First-principles data

1. Ti7CN6 [No. 12], neutral Vac_Ti (site 3 of 4), 42-site supercell: r2SCAN density of electronic states g(E) within roughly 0.4 eV on either side of the Fermi level 0.320 states/eV per atom
2. Si2C [No. 119], As_Si (next to 4 C), site fraction 1/20: PBEsol density of electronic states g(E) within roughly 0.4 eV on either side of the Fermi level 0.223 states/eV per atom
3. Hf2Ge [I4/mcm]: HSEsol density of electronic states g(E) within roughly 0.4 eV on either side of the Fermi level 0.300 states/eV per atom
4. ZrMoS4 [No. 164]: LDA density of electronic states g(E) within roughly 0.4 eV on either side of the Fermi level 0.247 states/eV per atom
5. Pt5PdSe12 [No. 12], neutral Pt_i, 36-site supercell: rVV10 density of electronic states g(E) within roughly 0.4 eV on either side of the Fermi level 0.391 states/eV per atom
6. TiBi4 [No. 15]: r2SCAN density of electronic states g(E) within roughly 0.4 eV on either side of the Fermi level 0.609 states/eV per atom
7. MgScNiCu [F-43m], neutral Mg-on-Cu antisite, 32-atom cell: LDA density of electronic states g(E) within roughly 0.4 eV on either side of the Fermi level 0.673 states/eV per atom
8. Ti3GeN2 [P63/mmc]: HSE06 density of electronic states g(E) within roughly 0.4 eV on either side of the Fermi level 0.325 states/eV per atom
9. Ba2Pt6SnGe [C2/m], neutral H interstitial, 30-atom cell: HSE06 density of electronic states g(E) within roughly 0.4 eV on either side of the Fermi level 0.279 states/eV per atom
10. TaMo3 [P4/mmm], neutral Mo vacancy (next to 4 Mo and 4 Ta), 32-atom cell: PBEsol density of electronic states g(E) within roughly 0.4 eV on either side of the Fermi level 0.635 states/eV per atom
11. RuPd5Pt3 [No. 44]: LDA (remark: doubtful) density of electronic states g(E) within roughly 0.4 eV on either side of the Fermi level 1.618 states/eV per atom, highest spin moment of any atom 0.000 Bohr magnetons
12. Co2Pd3Ni2 [No. 160]: PBEsol density of electronic states g(E) within roughly 0.4 eV on either side of the Fermi level 1.259 states/eV per atom, spin polarisation of the electronic states near the Fermi level -62.21 %, highest spin moment of any atom 1.962 Bohr magnetons
13. Sr2Pt4GaAl3 [No. 115], neutral Vac_Pt (site 2 of 3), 30-site supercell: WC density of electronic states g(E) within roughly 0.4 eV on either side of the Fermi level 0.469 states/eV per atom
14. HfGa2-type TiAl2: WC density of electronic states g(E) within roughly 0.4 eV on either side of the Fermi level 0.455 states/eV per atom
15. Ti4GaC2As [P-6m2]: SG4 density of electronic states g(E) within roughly 0.4 eV on either side of the Fermi level 0.476 states/eV per atom
16. Cs2TcF6 [No. 164], K_Cs, x_K = 25%: r2SCAN density of electronic states g(E) within roughly 0.4 eV on either side of the Fermi level 0.932 states/eV per atom